1. 2×1 reconstruction of the clean Si(001) surface, reaction SiH2(g) → SiH2* (addition to dangling bonds; the Si atom bridges the two sites) at the two atoms of one dimer (bare Ge and bare Ge), 2.36 nm² supercell: r²SCAN+rVV10 smaller of the two new silicon–germanium bond lengths in the product structure 2.34 Å, bond length d_Si–Ge in the reaction product (longer of two new bonds) 2.36 Å